Calculated properties

CdGa2Se4 (Pc), La on Cd's site by a hydrogen-like model (on r2SCAN+rVV10's band mass) (remark: a hydrogen-like estimate) → ionisation energy of the La donor (E_CBM − ED) from HSE06 0.03 eV, HSE06 energy separation between the deepest defect level and the nearest band edge 0.03 eV
TaWN (P4/nmm, #129), (0 0 1) face by DFT (r2SCAN) → E_vac − EF 2.60 eV
chalcopyrite silver aluminum sulfide (I-42d, #122) by DFT (r2SCAN) → band gap temperature coefficient near 300 K at fixed lattice (r2SCAN phonons) -0.460 meV/K
CsSc6Mg6B18 (P-62m, #189) by r2SCAN+rVV10 → theoretical density 2.71 g/cm^3, energy above the convex hull of competing phases 48 meV/atom, cohesive energy Ec 5.39 eV/atom, DOS(EF) 0.28 per eV per atom
ordered Cs0.25Rb0.75CdCl3 (Im-3, #204), (1 1 1) face by r2SCAN+rVV10 → surface energy 0.42 J/m2
CuFe3O6 (R3) by r2SCAN+U → theoretical density 5.46 g/cm^3, energy above the convex hull of competing phases 21 meV/atom
ordered GeTe0.5Se0.5 (R-3m, #166) by r2SCAN+rVV10 → total magnetic moment per atom 0.00 μB per atom
Mg3ZnO4 (Pmn21) by hybrid DFT (HSE06) (remark: or more) → min[E_CB2(k) − E_CB1(k)] for k near the CBM (HSE06) 3 eV